The (001) facet of Ni₃Sn₂Bi₂ [C2/m] (15.7 Å film) was studied in r2SCAN, where its mean nearest-neighbour (NN) spacing equals 2.613 Å, its z_max − z_min of the slab's atomic positions equals 13.50 Å and its closest atom–atom distance equals 2.515 Å.